Compound & Symmetry & System & Theory & Remark & Electron effective mass [m_e] & experimental value \\
\hline
SeOF$_{2}$ & Pca2$_{1}$, orthorhombic & - & revTPSS & - & 1.08 & - \\
Mg$_{4}$RbSb$_{3}$ & P4/mmm, tetragonal & uniaxial strain ∥ [001]: -0.5% & DFT (PBEsol) & - & 0.36 & - \\
AlGaCu$_{2}$Te$_{2}$Se$_{2}$ & C2, monoclinic & - & DFT (PBEsol) & - & 0.07 & - \\
Al$_{2}$SeS & P2$_{1}$/m, monoclinic & - & DFT-LDA & doubtful & 0.40 & - \\
SiC & P3m1, trigonal & - & mBJ & - & 0.39 & SiC (alpha, wurtzite, P63mc): electron mass 0.6 m_e (300 K) \\
M'-YTaO4 & P2/c & +1.2% shear strain between [010] and [001] & DFT (PBEsol) & - & 1.63 & - \\
PbGaKS$_{4}$ & I$\bar{4}$, tetragonal & lattice parameters set to KGaSnS$_{4}$ values & r2SCAN meta-GGA & doubtful & 0.78 & - \\
Ba2TlPCl2 & P-6m2 & +4.5% biaxial strain in the (0001) plane, other dimensions held & r2SCAN meta-GGA & - & 0.43 & - \\